DFT results

| Crystal | Space group | System | Theory | Remark | Result | experiment |
|---|---|---|---|---|---|---|
| orthorhombic Sr₂FeO₃ | Immm | - | r²SCAN | doubtful | average volume per atom 15.0 A^3/atom | - |
| rhombohedral KAuICl | R3m | - | optPBE-vdW | doubtful: it relaxed to a cell whose proportions differ from the given one's by over 8% | hole effective mass m_h* harmonically averaged over directions 1.607 mₑ | - |
| tetragonal HfPd₆Zn | P4/mmm | - | mBEEF | - | theoretical E_g 0.00 eV | - |
| trigonal ordered In₀.₅Al₀.₅P₀.₂₅Sb₀.₇₅ | P3m1 | - | SOGGA | - | formation energy per atom -0.04 eV atom⁻¹ | - |
| monoclinic CuBrCl | P2₁/m | - | r2SCAN+D3(BJ) | doubtful | net spin moment 0.33 μB per atom | - |
| rhombohedral InAlZnO₄ | R3m | - | GGA-PBEsol | - | theoretical E_g 1.83 eV | - |
| trigonal ordered ZnS₀.₅Te₀.₅ | P3m1 | - | HISS | - | theoretical E_g 1.57 eV | ZnS0.5Te0.5 (alloy): band gap 2.36 eV |
| tetragonal SnZrSe₄ | I4̄ | - | rev-vdW-DF2 | - | average volume per atom 31.3 A^3/atom | - |
| BaCo2F6 | P-31m | +1.6% uniaxial strain along [11-20] | r²SCAN | - | average volume per atom 15.7 A^3/atom | - |
| tetragonal AgCu₂Zn₄ | I4/mmm | fixed MgCu₂Zn₄ cell | vdW-DF2 | - | DOS within ~0.2 eV of E_F 0.271 states/eV per atom | - |
| rhombohedral Ca₂AgO₆I | R3 | +4.5% uniaxial deformation along [11̄00] | MACE-MPA-0+D3(BJ) (machine-learned potential) | - | strain energy 7.298 meV per atom; uniaxial normal stress (compression negative) 3.749 GPa | - |
| orthorhombic Hf₂ZrGa₃Al₆ | Fmmm | +0.8% (001) biaxial strain | r²SCAN | - | unit cell dimension a 5.548 angstrom; b 9.124 angstrom; c lattice constant 16.50 angstrom; density ρ 6.515 g/cm3; ⟨d_NN⟩ 2.746 angstrom; min. Al–1NN distance 2.745 angstrom | - |
| monoclinic ZnSnSSe | Cm | - | r²SCAN | - | Debye temperature derived from elastic moduli 137.7 K | - |
| monoclinic BaPb₂V₆O₁₈ | C2 | - | GGA-PBEsol | without LO-TO splitting | highest phonon wavenumber at q = 0 (without LO–TO splitting) 965 1/cm | - |
| trigonal B₃P₂Sb | P3m1 | +1% (0001) biaxial strain | r²SCAN | - | frequency of the lowest Γ-point optical mode (negative values denote imaginary frequencies) 129.4 1/cm; direction-averaged lattice contribution to the thermal conductivity at room temperature 123.0 W m⁻¹ K⁻¹; phonon thermal conductivity perpendicular to the c-axis at room temperature 148.9 W m⁻¹ K⁻¹; c-axis κ_lat at room temperature 71.13 W m⁻¹ K⁻¹; mean phonon thermal conductivity κ_ph at room temperature, excluding phonon-isotope scattering 140.4 W m⁻¹ K⁻¹ | - |
| monoclinic ordered Cd₁.₅Zn₀.₅CuO₃ | C2 | - | GGA-PBEsol | - | theoretical E_g 0.00 eV | - |
| monoclinic AsP₃Te₆ | Cm | - | r2SCAN+D3(BJ) | - | formation energy per atom 0.11 eV atom⁻¹ | - |
| rhombohedral ordered Cd₀.₈Hg₀.₂Se | R3m | - | Stillinger-Weber (force field) | - | average volume per atom 27.8 A^3/atom | - |
| Ge3Sn3C2 | Pmm2 | - | HSE | - | formation energy per atom 0.51 eV atom⁻¹ | - |
| rhombohedral SrMg₂P₂O₈ | R3̄ | - | r2SCAN+D3(BJ) | - | frequency of the lowest Γ-point optical mode (negative values denote imaginary frequencies) 95.99 1/cm; average high-frequency dielectric constant 2.759; orientationally averaged refractive index in the long-wavelength limit 1.661; refractive index difference n_e − n_o -0.002 | - |
| half-Heusler LiCaP | F-43m | - | GGA-PBEsol | - | incompressibility 44 GPa | - |
| rhombohedral HfTi₂S₆ | R3̄ | fixed HfZr₂S₆ cell | rVV10 | doubtful: the cells may differ in a second way, such as a distortion that only some of them made, so their differences needn't come from the stated change | frequency of the lowest Γ-point optical mode (negative values denote imaginary frequencies) 66.25 1/cm | - |
| tetragonal LaCoSn₅ | P4/mmm | - | DFT-LDA | without LO-TO splitting | highest phonon wavenumber at q = 0 (without LO–TO splitting) 171 1/cm | - |
| cubic Ni₂In | Fd3̄m | - | r²SCAN | - | formation energy per atom -0.01 eV atom⁻¹ | - |